Simulation summary

## a-SiO2 (4.1 OH/nm²), F atom (in F4W; bonded to W; one of 4 alike) of the adsorbed product of the step O-H* + O-WF5* → (O)2WF4* + HF (earlier: WF6 binds at O-H and loses F as HF), surface coverage 0.69 nm⁻²
PBEsol ΔSCF on r2SCAN+rVV10 geometries results
remark: not checked against measurements; one small patch, and a learned potential made the glass; the surface is metastable, as it has a lower form; the product may have lower forms
ΔBE(F 1s) vs. F bonded to W in WF6(g): -1.95 eV

## clean α-Al2O3(0001) surface, F atom (bonded to Xe, and to Al of the surface) of intact adsorbed XeF2, surface coverage 0.73 nm⁻²
r2SCAN ΔSCF on r2SCAN+rVV10 geometries results
remark: not checked against measurements; at best metastable, as a reacted form is lower; less sure, as electrons probably drifted into a level that the hole pulls down
ΔBE(F 1s) vs. F bonded to Xe in XeF2(g): -0.47 eV
final-state effect on the F 1s core-electron binding energy shift from F bonded to Xe in gaseous XeF2: -1.15 eV